First-principles data

- Na$_{3}$Cu(NO$_{3}$)(P$_{2}$O$_{7}$)·3H$_{2}$O (P2$_{1}$/m): r2SCAN+U electrons per atom (filled shells, H 1s) 0.4, band centre from the valence band top (filled shells, H 1s) -6.79 eV, electrons per atom (filled shells, O 2p) 4.9, band centre from the valence band top (filled shells, O 2p) -3.16 eV
- Y$_{2}$Rh$_{5}$Zn$_{5}$ (Pmmm): r²SCAN colour CIELAB (L*) 83, colour CIELAB (a*) -1, colour CIELAB (b*) 5, colour CIELAB (C*) 5
- Ru$_{2}$Ge$_{3}$ (Pbcn): HSE calculated least direct gap 0.87 eV, calculated band gap with spin-orbit coupling 0.87 eV [experiment: band gap 0.52 eV (low-temperature, thermal gap)]
- RbLuCuS$_{3}$ (Cmcm): r²SCAN mean Bader charge (Rb) 0.84 e, mean Bader charge (Lu) 1.97 e, mean Bader charge (Cu) 0.58 e, mean Bader charge (S) -1.13 e